DFT results

formula & symmetry & system & method & remark & result \\
\hline
ZB GaAs & - & vacant gallium site (Vac$_\text{Ga}$), charge 0, spin 3/2, about C3v symmetry, nucleus: As with 4 Ga at 2.45 to 2.47 Å, 4.02 Å from the atom with the most spin, mean of 3 alike & HSE06 hybrid DFT & the isotropic part lacks core polarization; in a test radical the isotropic part was over 25% off the all-electron value & isotropic ⁷⁵As hyperfine coupling a 11.4 MHz; axial ⁷⁵As hyperfine coupling b (A∥ = a + 2b) 5.30 MHz \\
non-crystalline In–Ga–Zn oxide with [In]:[Ga]:[Zn] = 1:1:2 & - & Zn atom (bonded to 4 O; 2.51 Å from the defect) at interstitial H (charge -1; as a hydroxyl; nearest metals Zn at 2.4 Å, Zn at 2.5 Å, Zn at 2.6 Å, In at 2.8 Å and Zn at 3.1 Å) & HSE06 on r2SCAN geometries & such values missed their lab check; a learned potential made the glass; it may ionize in a larger cell; metals trap two of the electrons, and in HSE06 such forms are almost never as stable as charge +1 & quadrupole coupling C_Q of ⁶⁷Zn 30.6 MHz \\
single Sb atom on free-standing pristine h-BN monolayer & - & where it lands, in a periodic sheet of 72 atoms & r2SCAN+rVV10 & - & highest filled level relative to the vacuum (on the atom's side) -5.59 eV; lowest empty level relative to the vacuum (on the atom's side) -3.02 eV \\
bare Ir(111) & - & surface Ir atom (bonded to 9 Ir, and to Cl and W of the adsorbate; 0.2 Å above the adsorbate-free surface's top heavy atom; one of 2 alike) beside reacted WCl6 (split into Cl5W (on Ir) and Cl (on Ir)), coverage 0.98 per nm² & PBEsol ΔSCF on r2SCAN+rVV10 geometries & its lab check passed, but had no case like this; other products may be lower & core-level Ir 4f7/2 binding energy (from the Fermi level, calibrated to one measured line) 60.61 eV; core-level Ir 4f7/2 binding-energy shift (relative to the substrate's own line) -0.19 eV \\
gaseous CrOF2 & - & name: difluorooxochromium & ωB97X-D3(BJ) & - & harmonic wavenumber (mode 1 of 6 in ascending order) 178 cm-1; harmonic wavenumber (mode 2 of 6 in ascending order) 189 cm-1; harmonic wavenumber (mode 3 of 6 in ascending order) 258 cm-1; harmonic wavenumber (mode 4 of 6 in ascending order) 692 cm-1; harmonic wavenumber (mode 5 of 6 in ascending order) 757 cm-1; harmonic wavenumber (mode 6 of 6 in ascending order) 1140 cm-1 \\
the aqueous equilibrium C4H3O4⁻ ⇌ C4H2O4²⁻ + H⁺ & - & ligand, in any protonation state: maleate & PBE0-D3(BJ)/SMD//B3LYP-D4 with no outer waters and a literature proton hydration energy & the same calculation in ωB97M-V/SMD missed its lab check; the method's mean absolute error on like measurements is 3.8 log units & pKa at 25 °C 9.3 \\
α-quartz SiO$_{2}$ & No. 154 & magnesium–boron complex (Mg$_\text{Si}$–B$_\text{Si}$), charge 0, spin 1/2, about C1 symmetry, nucleus: O with 1 O at 1.33 Å and 1 Mg at 2.12 Å, part of the defect and with the most spin & r2SCAN on HSE06 geometries & in a test radical the isotropic part was over 25% off the all-electron value & isotropic ¹⁷O hyperfine coupling a -84.7 MHz; axial ¹⁷O hyperfine coupling b (A∥ = a + 2b) -110 MHz \\
substitutional N at the O site in a-InGaZnO with In:Ga:Zn = 5:1:6 & - & at an O site originally bonded to Zn at 2.02 Å, Zn at 2.03 Å, In at 2.17 Å, In at 2.19 Å & HISS & a learned potential made the glass; not checked against measurements, and a related check on crystals missed; a single hole may be bound too weakly; one site in one model & transition level below conduction band (+1/0) 0.82 eV; transition level below conduction band (0/-1) 0.71 eV; transition level above valence band (+1/0) 2.19 eV; transition level above valence band (0/-1) 2.31 eV \\
T-phase (P42/nmc) HfO$_{2}$ (112) film with 8 layers of metal ions and vacuum on both sides & - & indexed on a 3.6 × 3.6 × 5.2 Å cell, with 1 × (O replaced by 2 Cl) on each face per 36 Å² cell & r2SCAN on r2SCAN+rVV10 geometries & not checked against measurements & energy of the crystal that it was cut from relative to the bulk monoclinic (P21/c) phase 147.5 meV per cation \\
the reaction SiCl3OC(CH3)(CHC(CH3)(O))* → acac* + SiCl3* on Si-terminated MnP-type RhSi(011) (axes b < a < c) & - & acac: acetylacetonate & rev-vdW-DF2 & this method missed its lab check; a lower, chelated state may have been missed & activation barrier from the adsorbed reactant 1.62 eV \\
one Al atom on free-standing monolayer 1H-WSe2 with O in place of one Se of the upper face & - & - & HSE06+rVV10 on r2SCAN+rVV10 geometries & the same calculation in r2SCAN+rVV10 missed its lab check & binding energy (at its deepest site, against the free atom, positive if bound) 1.90 eV; energy relative to the free atom (at the transition state for passing through) 1.15 eV; energy relative to an adatom on the pristine sheet (at its deepest site) -0.87 eV; energy relative to an adatom on the pristine sheet (at the transition state for passing through) 2.18 eV \\
H$_{3}$PO$_{4}$-induced Ge–Cl bond rupture in Ge(OH)$_{3}$-Cl in aqueous media & - & 3 further explicit waters, etchant at 1 mol/L, associative path & ωB97M-V/SMD//B3LYP-D4 & this method missed its lab check & electronic energy of the product complex relative to the separated reactants -49.8 kJ/mol \\
non-crystalline In–Ga–Zn oxide with [In]:[Ga]:[Zn] = 1:2:1 & - & O atom (neighbours Ga at 1.85 Å (which has 4 O), Ga at 1.85 Å (4 O), Ga at 2.04 Å (6 O); 2.68 Å from the defect) at an O vacancy (charge +2; the missing O was bonded to 2 In and 1 Ga; nearest metals In at 2.4 Å, Ga at 2.6 Å, Ga at 2.8 Å, In at 3.0 Å and Ga at 3.2 Å), 1 eV broadening, energy scale calibrated to ZnO's measured peak & r2SCAN with half a core hole & not checked against measurements; a learned potential made the glass & peak cross-section of the O K-edge absorption (1st of 2 peaks) 1.75 Mb; peak cross-section of the O K-edge absorption (2nd of 2 peaks) 0.74 Mb \\
cleavage of the TaCl$_{2}$I–Cl bond in gas-phase TaCl$_{3}$I & - & - & r2SCAN-D4//ωB97X-D3(BJ) & not checked against measurements; a ground state's spin is unsure & bond dissociation energy at 0 K 4.53 eV \\
SiBr4 adsorbed on bare Cu(111) & - & coverage 1.14 per nm², intact & r2SCAN+rVV10 & at best metastable, as a reacted form is lower in r2SCAN+rVV10 & shortest bond from adsorbate Br to surface Cu 3.06 Å; largest change in Br-Si bond length on adsorption 0.012 Å \\
SnHBr + H⁺ + 2e⁻ channel in the electron ionization of gas-phase SnH$_{2}$Br & - & - & CCSD(T)//ωB97X-D3(BJ) & not checked against measurements & thermochemical threshold energy at 0 K 15.16 eV \\
pristine p(2×2)-reconstructed Ge(100) with buckled dimers & - & Br atom (bonded to Ge of the surface) of reacted HBr (split into Br (on Ge) and H (on Ge)), coverage 0.78 per nm² & r2SCAN ΔSCF on r2SCAN+rVV10 geometries & not checked against measurements; other products may be lower & core-level Br 3d5/2 binding-energy shift (relative to Br bonded to H in gaseous HBr) -3.94 eV; initial-state part of the Br 3d5/2 shift (relative to Br bonded to H in gaseous HBr) -0.75 eV; final-state (screening) part of the Br 3d5/2 shift (relative to Br bonded to H in gaseous HBr) -3.19 eV \\
Co & No. 194 & random distribution of interstitial carbon, 12.0 per 100 lattice sites, begun with parallel moments & LDA on PBEsol geometries & - & mean size of an atom's magnetic moment 1.15 μB; largest size of an atom's magnetic moment 1.68 μB \\
gas-phase reaction MoCl5 + Si(OH)(OSiH3)3 → Mo(OSi(OSiH3)3)Cl4 + HCl & - & second reactant: a molecular model of a lone silanol; surface modeled: silica & transition-state theory with Eckart tunneling on ωB97M-V//ωB97X-D3(BJ) & not checked against measurements & log10 of the reaction probability per collision (100 °C, high-pressure limit) -7.5; log10 of the reaction probability per collision (200 °C, high-pressure limit) -7.6; log10 of the reaction probability per collision (300 °C, high-pressure limit) -7.5; log10 of the reaction probability per collision (400 °C, high-pressure limit) -7.5 \\
aqueous [Ge(H3SiO4)2(OH)2] & - & tetrahedral, singlet, ligand bound by 2 O, protonated at O ×6; ligand, in any protonation state: silicate & ωB97M-V/SMD//B3LYP-D4 with 12 explicit outer waters & - & total intrinsic atomic orbital charge on the outer waters 0.39 e \\
•N≡Si2Ga center near the Si$_{3}$N$_{4}$ interface with polar Al$_{0.25}$Ga$_{0.75}$N surfaces & - & 1.1 Å into the amorphous Si3N4 from interface 1, the metal face, (0001), of Al0.25Ga0.75N against Si3N4, total charge 0, reaction: N-H + H′2 → N-H′ + HH′ & HISS & one path at one site in one model; an end point may not be fully relaxed; the path dips below its start; not checked against measurements & energy of the initial state relative to the neutral passivated site alone and H2 in the gas 1.97 eV \\
an O vacancy with added H near the interface of amorphous SiO2 on amorphous InGaZnO4 (model 2) & - & 6.6 Å into the amorphous InGaZnO4 from interface 1 & HISS & one site in one model; shallow levels aren't counted; the passivant doesn't stay bonded at the defect; includes a wider rearrangement of the stack; its depth differs with its charge & stable charge across the gap of amorphous InGaZnO4 3 e \\
reaction Ru(CH3C(O)CC(CH3)O)(acac)2* → Ru(acac)2* + CH3C(O)CC(CH3)O* on Ru/Si-terminated CsCl-type RuSi(110) & - & acac: acetylacetonate & harmonic transition-state theory on rev-vdW-DF2 & this method missed its lab check on barriers & log10 of the forward rate constant in s⁻¹ (200 °C) 7.9; log10 of the forward rate constant in s⁻¹ (300 °C) 8.8; log10 of the forward rate constant in s⁻¹ (400 °C) 9.4; log10 of the backward rate constant in s⁻¹ (300 °C, per site at unit coverages) 5.4 \\
P21/c monoclinic phase of Hf$_{0.5}$Zr$_{0.5}$O$_{2}$ with Y dopants at 6.25% of cation sites and charge-neutralizing O vacancies at 1.56% of sites & - & clamped to the polar phase's (001) plane at -1% biaxial strain, in its own lowest orientation, one quasi-random Hf15Zr15Y2O63 cell & r2SCAN+rVV10 & not checked against measurements & mean static permittivity (at fixed strain) 17.6; static permittivity normal to the film (at fixed strain, with its long axis along the film's normal and its twofold axis in the film's plane) 15.3; mean optical permittivity 4.67; lowest principal static permittivity (at fixed strain) 15.0; middle principal static permittivity (at fixed strain) 18.6; highest principal static permittivity (at fixed strain) 19.2 \\
a-InGaO (In:Ga = 1:1) & - & O atom (bonded to 1 In and 2 Ga; 3.75 Å from the defect) at an O vacancy holding two H (charge +2; as one H on metal and a hydroxyl; the missing O was bonded to 2 In and 1 Ga; nearest metals Ga at 1.9 Å, In at 2.3 Å, In at 2.3 Å, Ga at 3.6 Å and In at 3.7 Å) & r2SCAN meta-GGA & such values missed their lab check; a learned potential made the glass & quadrupole coupling C_Q of ¹⁷O 5.08 MHz; field-gradient asymmetry η 0.39 \\
initially clean asymmetric-dimer Si(100)-p(2×2) with F added to a coverage of 3.4 × 10¹⁴ atoms/cm² & - & recoil ejection of F from the surface, kick along the outward normal to the F atom, which has 1 F-Si bond to the surface and is outermost, 1.18 nm² cell at 0 K & r2SCAN molecular dynamics & this method missed its lab check on differences between elements' cohesive energies & threshold recoil energy 6.74 eV; ratio of the threshold recoil energy to the frozen-atom removal energy 1.17 \\
clean Si-Co-Si trilayer-terminated CoSi$_{2}$(111) & - & Cl atom (in CH3Cl2Si; bonded to Si, and to Si of the surface) of reacted SiMeCl3 (split into CH3Cl2Si (on Co and Si) and Cl (on Co and Si)), coverage 0.91 per nm² & RPBE ΔSCF on r2SCAN+rVV10 geometries & not checked against measurements; other products may be lower & core-level Cl 2p3/2 binding-energy shift (relative to Cl bonded to Si in gaseous SiMeCl3, after adding the adsorbate-free surface's work function) -2.11 eV \\
one additional H atom incorporated in an amorphous Ti$_{35}$Al$_{15}$N$_{50}$ matrix & - & in one cell, at the highest saddle of the easiest endless path, with nearby atoms N 1.28, Ti 1.88, Ti 1.92, Ti 2.02 Å away, without zero-point energy & r2SCAN meta-GGA & not checked against measurements; for H in metallic glasses such barriers are mostly above the measured ones; a learned potential made the glass & activation energy of permeation (per atom, from H2 gas) 1.63 eV; activation energy of diffusion 2.06 eV \\
palladinite (PdO) & - & r2SCAN structure & PBEsol + Boltzmann transport with a constant mean free path & the same calculation in r2SCAN missed its lab check; it has a gap, or nearly one, in some functional, so may be no metal; the mean Hall coefficient's sign depends on the scattering that is assumed & ordinary weak-field Hall coefficient at 295 K (negative if electron-like) (field along a) -4.06 ×10⁻¹⁰ m³/C; ordinary weak-field Hall coefficient at 295 K (negative if electron-like) (field along c) 12.4 ×10⁻¹⁰ m³/C; ordinary weak-field Hall coefficient at 295 K (negative if electron-like) (averaged over directions) 1.42 ×10⁻¹⁰ m³/C \\
zinc-blende Si$_{0.5}$Ge$_{0.5}$ & No. 216 & hydrogen–vacancy complex (H$_\text{i}$–Vac$_\text{Si}$), an ordered alloy, charge -2, spin 1/2, about Cs symmetry, nucleus: Si with 4 Ge at 2.40 Å, 6.19 Å from the atom with the most spin, mean of 2 alike & DD-PBE0 on HSE06 geometries & the isotropic part lacks core polarization & isotropic ²⁹Si hyperfine coupling a -7.38 MHz; axial ²⁹Si hyperfine coupling b (A∥ = a + 2b) -0.97 MHz \\
the Al adatom on Al-terminated D022 Al3Ta(101) & - & ideal cut, lowest-energy termination & r2SCAN meta-GGA & not checked against measurements; this ideal face wouldn't be stable in equilibrium & Vineyard attempt frequency (across [010]) 27 THz; magnitude of the saddle's imaginary frequency (across [010]) 3.1 THz \\
the gas-phase protolysis NbF5 + (CH3)2NNH2 → Nb(CH3N(CH3)NH)F4 + HF & - & - & r2SCAN-D4//ωB97X-D3(BJ) & the same calculation in ωB97M-V missed its lab check on transition metals' reaction enthalpies & reaction enthalpy at 298 K 18.4 kJ/mol \\